First-principles data

gaseous SnH2I, name: dihydridoiodotin by G0W0@ωB97X-D3(BJ)//ωB97X-D3(BJ) (remark: not checked against measurements) → E_B of occupied level 1 (numbered from the HOMO, degenerate levels grouped) 8.5 eV, E_B of occupied level 2 (numbered from the HOMO, degenerate levels grouped) 9.9 eV, E_B of occupied level 3 (numbered from the HOMO, degenerate levels grouped) 10.3 eV, E_B of occupied level 4 (numbered from the HOMO, degenerate levels grouped) 11.2 eV, E_B of occupied level 5 (numbered from the HOMO, degenerate levels grouped) 11.6 eV, E_B of occupied level 6 (numbered from the HOMO, degenerate levels grouped) 12.1 eV
gaseous InMe2Br, name: bromodimethylindium by G0W0@ωB97X-D3(BJ)//ωB97X-D3(BJ) → E_B of occupied level 1 (numbered from the HOMO, degenerate levels grouped) 9.6 eV
gaseous Nb(NtBu)(NEt2), name: (tert-butylimido)(diethylamido)niobium by G0W0@ωB97X-D3(BJ)//ωB97X-D3(BJ) (remark: not checked against measurements; a ground state's spin is unsure) → E_B of occupied level 1 (numbered from the HOMO, degenerate levels grouped) 6.4 eV, E_B of occupied level 2 (numbered from the HOMO, degenerate levels grouped) 6.5 eV, E_B of occupied level 3 (numbered from the HOMO, degenerate levels grouped) 8.1 eV, E_B of occupied level 4 (numbered from the HOMO, degenerate levels grouped) 8.8 eV, E_B of occupied level 5 (numbered from the HOMO, degenerate levels grouped) 10.8 eV, E_B of occupied level 6 (numbered from the HOMO, degenerate levels grouped) 10.9 eV